DFT results

With PBEsol + a Boltzmann size-effect model, we obtain for LiRh$_3$ in Imm2 (grain-boundary-free, perfectly rough surfaces (p = 0), orientationally averaged) (remark: not checked against measurements; its bulk resistivity comes from a calculation that missed its lab check) a thin-film resistivity at 295 K and 5 nm thickness of 20.3 uOhm cm, a thin-film resistivity at 295 K and 10 nm thickness of 16.5 uOhm cm, a thin-film resistivity at 295 K and 20 nm thickness of 14.5 uOhm cm and a thin-film resistivity at 295 K and 50 nm thickness of 13.4 uOhm cm.